First-principles data

Within r²SCAN+rVV10, Mg₅NiO₆ (magnesium nickel oxide) (C2/m, No. 12) is found to have a net moment of 0.2 μB per atom.
TiCuZn (P4mm) (on the lattice of TiRhZn) was studied in DFT-HSE06, where its net moment equals 0.3 μB per atom.
Within HISS, FeCu₄S₄ (iron copper sulfide) (I4̄2m, No. 121) (+3% uniaxial strain along [001], other dimensions held) is found to have a net moment of 0.4 μB per atom.
CrGeF₆ (R3̄, No. 148) was studied in DFT (LDA), where its net moment equals 0.5 μB per atom.